Calculated properties

Formula	Symmetry	System	Functional	Remark	Top optical phonon [cm-1]
tetragonal Cu3RuMg4	P4/mmm, No. 123	-	HSE06	without LO-TO splitting	301
tetragonal InPt4Sc5	P4/mmm, No. 123	-	PET-OMat-S (machine-learned potential)	without LO-TO splitting	269
trigonal NiMnTe2O8	P-3m1, No. 164	-	HSE12s	doubtful: the run may have ended in a false, metastable or unconverged electronic or spin state; without LO-TO splitting	911
orthorhombic Ni2SbAsO8	Imm2, No. 44	-	PBEsol	without LO-TO splitting	770
hexagonal Bi2MgN	P6_3/mmc, No. 194	-	SevenNet-0 (machine-learned potential)	without LO-TO splitting	183
tetragonal Co3Rh2	I4/mmm, No. 139	-	MACE-MPA-0 (machine-learned potential)	without LO-TO splitting	228
rhombohedral UNaO4	R-3m, No. 166	+3.6% (0001) biaxial strain, out-of-plane dimension fixed	r2SCAN	without LO-TO splitting	772
CaInVF6	P312	-	PET-OMat-S (machine-learned potential)	without LO-TO splitting	476
trigonal Sn2Cd7	P-31m, No. 162	-	MACE-MPA-0 (machine-learned potential)	without LO-TO splitting	110
tetragonal ordered Sn0.5Si6.5C	P-42m, No. 111	-	GFN1-xTB (tight binding)	without LO-TO splitting	504
monoclinic W3Ti5C2N2	C2, No. 5	-	PET-OMat-S (machine-learned potential)	without LO-TO splitting	748
triclinic NaC9H7O7	P-1, No. 2	-	PBEsol	without LO-TO splitting	3360
monoclinic NiPdCo4	Cm, No. 8	-	EAM (force field)	without LO-TO splitting	293
tetragonal NbAgRb2O4	I-42m, No. 121	-	PBEsol	without LO-TO splitting	774
monoclinic Cu11Co	C2/m, No. 12	-	PET-OMat-S (machine-learned potential)	without LO-TO splitting	258
NaNi2AlSe4	I-42m	-	PBEsol	without LO-TO splitting	346
tetragonal ordered In0.4Ga0.2Al0.4As	I-4m2, No. 119	-	PBEsol	without LO-TO splitting	364
hexagonal Ni3W4	P6/mmm, No. 191	-	EAM (force field)	without LO-TO splitting	369
monoclinic C4H3Cl2NS	P2_1/c, No. 14	pressurized to 3 GPa	rVV10	without LO-TO splitting	3187
monoclinic BiPd8Mg6As	P2/m, No. 10	-	PET-OMAD-S (machine-learned potential)	without LO-TO splitting	289
Rh7Ag	Fm-3m	-	PBEsol	without LO-TO splitting	259
rhombohedral Zn2Hg5Se3Te4	R3m, No. 160	-	Stillinger-Weber (force field)	without LO-TO splitting	286
triclinic C14H18Br2At2N2	P-1, No. 2	-	PBEsol	without LO-TO splitting	3101
Pd2CoIn	P4/mmm	-	PBEsol	without LO-TO splitting	217
LiTiSn2O6	I4/m	-	SevenNet-0 (machine-learned potential)	without LO-TO splitting	861
tetragonal ordered Zr0.5Ti0.5Pd	P4/mmm, No. 123	-	SevenNet-0 (machine-learned potential)	without LO-TO splitting	157
monoclinic ordered Rb1.5K0.5CuSb	Pm, No. 6	-	PET-MAD-S 1.6+D3(BJ) (machine-learned potential)	doubtful: it relaxed to a cell whose proportions differ from the given one's by over 8%; without LO-TO splitting	249
orthorhombic B3AlSb4	Amm2, No. 38	-	PET-OMat-S (machine-learned potential)	without LO-TO splitting	555
tetragonal AlHgZr2	P4/mmm, No. 123	-	PBEsol	without LO-TO splitting	307
Sc3Ta2N5O2	I4/mmm	-	MACE-MPA-0 (machine-learned potential)	without LO-TO splitting	980
cubic CdRh7	Fm-3m, No. 225	-	GFN1-xTB (tight binding)	without LO-TO splitting	205
rhombohedral InLi2RbF6	R-3, No. 148	-	SevenNet-0 (machine-learned potential)	without LO-TO splitting	442